First-principles data

compound & symmetry & functional & cell volume per atom [Å³/atom] \\
\hline
Ga2InSc6 & Immm & r²SCAN & 22.2 \\
Rh4Sc3Ti & P4/mmm & r²SCAN & 16.1 \\
CuLa3Pt8 & R3m & r²SCAN & 19.2 \\
PaNp2O6 & Immm & r2SCAN+U & 13.6 \\
AuNV2 & R-3m & r²SCAN & 12.3 \\
Ru5Sc6Zn & Immm & r²SCAN & 16.6 \\
Cl7Cs2KSr2 & I4/mmm & r2SCAN+rVV10 & 36.6 \\
Rb2CaHfTe4 & P2/m & r2SCAN+rVV10 & 35.5 \\